RPBE on rescaled r²SCAN geometries run on cubic Mo in Im-3m, cubic, Cu-F complex (substitutional Cu and off-center substitutional F on two Mo sites), separated by 2.38 Å, their lattice sites by 3.15 Å, no host atom adjacent to both, 4 Mo around F, 108-site supercell (remark: the same calculation in r2SCAN missed its lab check on indium's pairs in Cu and Ag; may include binding to the vacancy beside F; the interaction reaches far, so further shells and periodic images may matter) finished: binding energy of the complex (positive if association is favoured) = 0.359 eV